First-principles data

Formula, Symmetry, System, experimental value, Functional, Remark, Electron effective mass m* [m₀]
CdMg₂N₂, "P3̄m1, #164", -, -, PBEsol, -, 0.10
BeAl₂C₂, "P3̄m1, #164", -, -, r2SCAN, -, 0.36
BeZnS2, P3m1, -, -, PBE, doubtful, 0.25
MgZnSe₂, "P3m1, #156", +2% biaxial strain parallel to (0001), -, PBEsol, -, 0.12
In2AlN3, I-4m2, -, -, LDA, -, 0.10
GaB₂N₂P, "P3m1, #156", at the lattice parameters of AlB₂N₂P, -, PBE, -, 0.42
zinc-blende InP, "F4̄3m, #216", [111] axis strained uniaxially by -1.2%, unstrained InP (F-43m): electron mass = 0.077 m_e (at Γ), PBEsol, -, 0.05
TiSi3C4, P-4m2, -, -, PBEsol, -, 0.37
hexagonal La₂O₂S, -, -, -, PBE, doubtful, 1.02
ScAl2N3, P3m1, +3% uniaxial strain along [0001], -, PBE, -, 1.39
HfSiC₂, "R3m, #160", -, -, PBEsol, doubtful, 0.46
ZnGeN₂, "R3̄m, #166", -1.2% biaxial strain parallel to (0001), -, PBE, -, 0.37
rutile SnO₂, "P4₂/mnm, #136", -, electron mass = 0.3 m_e (density-of-states), r2SCAN, -, 0.21
SrMg₂N₂, "P3̄m1, #164", -, -, PBEsol, -, 0.20
AgNCO, "R3m, #160", -, -, GLLB-SC, -, 0.72
K₂HF, "P4/mmm, #123", -, -, PBEsol+D3, -, 0.70
HgZn₂S₂Te, "P3m1, #156", -, -, r2SCAN, -, 0.09
ZnO, F-43m, -, ZnO (P63mc): electron mass = 0.28 m_e (density-of-states), PBE, -, 0.13
PtS, "P4₂/mmc, #131", [001] axis strained uniaxially by -2.25%, -, revTPSS, -, 1.13
MgBeSe₂, "P3m1, #156", -, -, mBJ, -, 0.28
In₃GaP₄, "P4̄3m, #215", -, -, LDA, -, 0.06
zinc-blende ZnSe, F-43m, -, electron mass = 0.14 m_e (298 K), PBE, -, 0.09
MgGeO₃, "R3̄c, #167", -, -, r2SCAN, -, 0.35
antifluorite Li₂Se, "Fm3̄m, #225", -, -, vdW-DF-cx, -, 0.38